First-principles data

Compound, Symmetry, System, Method, Result, experiment
SnInCuS4 thiospinel, No. 74, -, r2SCAN+rVV10, D_calc 4.92 g/cm3; energy above the convex hull of competing phases -27 meV atom⁻¹; cohesive energy of the solid 3.81 eV atom⁻¹, "SnInCuS4 (cubic, Fd-3m): density = 4.906 g/cm³ (calculated from X-ray cell)"
triclinic LaNb2O6 (lanthanum niobium oxide), No. 2, -, r2SCAN, mean atomic volume 14.3 Å3/atom, -
AcNi2Ge, Pnma, "(101) surface, slab: large", r2SCAN, ΔE_H2O* (r2SCAN) -0.88 eV; ΔE_NH3* (r2SCAN) -0.75 eV; H2O adsorption energy minus NH3 adsorption energy with the r2SCAN meta-GGA functional -0.13 eV, -
orthorhombic intermetallic NbSn, No. 62, -, r2SCAN, D_calc 8.11 g/cm3; energy above the convex hull of competing phases 222 meV atom⁻¹; cohesive energy of the solid 4.76 eV atom⁻¹; density of states at the Fermi level 0.70 per eV per atom, -
Na3VO4, Pmn21, (110) surface, r2SCAN, E_surf 0.41 J/m², -
monoclinic Ga3BN4, No. 8, -, "HSE06 with spin-orbit coupling where it matters, at 300 K", electron density-of-states effective mass (HSE06) 0.30 m_e, -
monoclinic Li2Pb5Cl12 (lithium lead chloride), No. 12, -, r2SCAN+rVV10, bulk modulus 35 GPa, -
ThB12, Fm-3m, -, r2SCAN+rVV10, formation enthalpy -0.27 eV atom⁻¹, -
orthorhombic Rb2CuTaTe4 (rubidium copper tantalum telluride), No. 70, -, r2SCAN+rVV10, mean atomic volume 36.1 Å3/atom, -
tetragonal ordered Hf0.8Zr0.2C, No. 87, Bi at infinite dilution, r2SCAN, enthalpy of solution of Bi 6.21 eV; Bi solution enthalpy at saturation 6.30 eV; misfit volume of Bi 24.2 Å^3, -
tetragonal Ni5AsSe2, No. 139, -, r2SCAN+rVV10, formation enthalpy -0.26 eV atom⁻¹, -
monoclinic GaAlO3, C2/m, "ion: H, by: interstitial, directions: 3", "r2SCAN (on a learned potential's structures, which DFT didn't relax again where its forces were small, with any size correction from that potential's own relaxations)", 3D percolation barrier for interstitial H migration 1.308 eV, -
monoclinic Ti36Zn6PN23, No. 8, spin-unpolarized, r2SCAN, D_calc 5.42 g/cm3; cohesive energy of the solid 5.89 eV atom⁻¹; density of states at the Fermi level 0.465 per eV per atom, -
orthorhombic LaGaSe2 (lanthanum gallium selenide), No. 26, (100) face, r2SCAN+rVV10, semi-local DFT ionization potential (IP) 4.63 eV; CBM depth below vacuum (semi-local functional) 4.06 eV, -
Mn4Fe3Al, R-3m, -, r2SCAN, D_calc 6.76 g/cm3; energy above the convex hull of competing phases 147 meV atom⁻¹; cohesive energy of the solid 3.76 eV atom⁻¹; density of states at the Fermi level 0.73 per eV per atom, -
(20-21) hexagonal intermetallic YCu2Ga3 surface, No. 191, -, r2SCAN+rVV10, E_surf 1.34 J/m², -
orthorhombic La11LuIn20O48 (lanthanum lutetium indium oxide), No. 22, -, HSE06, net magnetization 0.00 μ_B/atom, -
(032) triclinic intermetallic Tm13In2 surface, No. 2, -, r2SCAN, E_surf 1.05 J/m², -
AgMgInSe3, P-4, -, r2SCAN+rVV10, net magnetization 0.00 μ_B/atom, -
monoclinic intermetallic BaAc8Ir4, No. 12, -, r2SCAN, D_calc 8.70 g/cm3; energy above the convex hull of competing phases -1 meV atom⁻¹; cohesive energy of the solid 5.13 eV atom⁻¹; density of states at the Fermi level 0.57 per eV per atom, -
monoclinic Mn2As3O6Br, No. 13, -, r2SCAN+U+rVV10, mean atomic volume 16.0 Å3/atom, -
1T-CrTe2, No. 164, -, rev-vdW-DF2, formation enthalpy -0.17 eV atom⁻¹, -
hexagonal BaZrO3 (barium zirconium oxide), No. 194, -, r2SCAN, formation enthalpy -3.54 eV atom⁻¹, BaZrO3 (Pm-3m): formation enthalpy = -1779.5 kJ/mol (298 K)
Sr23Ca8YO32, P4/mmm, -, "r2SCAN, harmonic", "minimum optical phonon frequency at q = 0 (r2SCAN, imaginary given as negative) 91 cm⁻¹; highest zone-centre mode frequency from r²SCAN, neglecting LO–TO splitting 458 cm⁻¹; lowest phonon frequency at cell-doubling wave vectors from r2SCAN (negative values denote imaginary modes) 55 cm⁻¹; largest imaginary phonon frequency (r2SCAN, given as negative, 0 if none) 0 cm⁻¹; highest r2SCAN phonon frequency 462 cm⁻¹; mean phonon wavenumber at the r²SCAN level 233 cm⁻¹", -